Simulation summary

K2MgNiF6 (P4/mmm)
functional: LDA
remark: doubtful: it includes the strain energy of another functional's geometry
energy of mixing from KNiF3 and KMgF3 in the Pm-3m structure: -2.377 meV/atom

cubic K4MgNi3F12 (#229)
functional: r²SCAN0
remark: not the ground state; doubtful: it includes the strain energy of another functional's geometry
energy of mixing from KNiF3 and KMgF3 in the Pm-3m structure: -1.740 meV/atom